Computed values

| formula | system | method | remark | result |
|---|---|---|---|---|
| solution-phase reaction H$_3$PO$_4$ + [TiO(OH)$_4$]²⁻ → H$_2$O + [Ti(PO$_4$)(OH)$_3$(H$_2$O)]²⁻ (solvent: water) | ligand, in any protonation state: phosphate | ωB97M-V/SMD//B3LYP-D4 with no outer waters | not checked against measurements, and ωB97M-V/SMD's mean absolute error on binding constants is 8.1 log units | logarithm of the equilibrium constant (log_10 K) at 25 °C 21.6; standard Gibbs free energy change for the reaction at 25 °C -123.1 kJ/mol |
| formation of [AsO$_2$(HO$_2$)(OH)]⁻ and H$_2$O from [AsO$_2$(OH)$_2$]⁻ and H$_2$O$_2$ in aqueous media | ligand, in any protonation state: peroxide | DLPNO-CCSD(T)/CBS//B3LYP-D4 plus ωB97M-V/SMD solvation with no outer waters | not checked against measurements, and ωB97M-V/SMD's mean absolute error on binding constants is 8.1 log units | logarithm of the equilibrium constant (log_10 K) at 25 °C -1.7 |
| the aqueous equilibrium [TeF(OH)3(H2O)] + HF ⇌ [TeF2(OH)2] + 2 H2O | - | LC-ωPBE-D3(BJ)/SMD//B3LYP-D4 with no outer waters | not checked against measurements, and ωB97M-V/SMD's mean absolute error on binding constants is 8.1 log units | logarithm of the equilibrium constant (log_10 K) at 25 °C 9.0 |
| aqueous equilibrium [Zr(OH)4(H2O)2] + H2NSO3⁻ + H⁺ ⇌ [Zr(H2NSO3)(OH)3(H2O)3] | ligand, in any protonation state: sulfamate | ωB97M-V/SMD//B3LYP-D4 with 12 explicit outer waters plus a DLPNO-CCSD(T) correction found without them | not checked against measurements, and ωB97M-V/SMD's mean absolute error on binding constants is 1.8 log units | logarithm of the equilibrium constant (log_10 K) at 25 °C 6.7 |
| formation of [NbOF$_4$(H$_2$O)]⁻ and H$_2$O from [NbOF$_3$(OH)(H$_2$O)]⁻ and HF in aqueous media | - | DLPNO-CCSD(T)/CBS//B3LYP-D4 plus ωB97M-V/SMD solvation with no outer waters | not checked against measurements, and ωB97M-V/SMD's mean absolute error on binding constants is 8.1 log units | logarithm of the equilibrium constant (log_10 K) at 25 °C 8.4 |
| formation of [VO(H$_2$O$_2$)(O$_2$)$_2$]⁻ and H$_2$O from [VO(O$_2$)$_2$(H$_2$O)]⁻ and H$_2$O$_2$ in aqueous media | ligand, in any protonation state: peroxide | ωB97M-V/SMD//B3LYP-D4 with 12 explicit outer waters plus a DLPNO-CCSD(T) correction found without them | not checked against measurements, and ωB97M-V/SMD's mean absolute error on binding constants is 1.8 log units | logarithm of the equilibrium constant (log_10 K) at 25 °C -4.4 |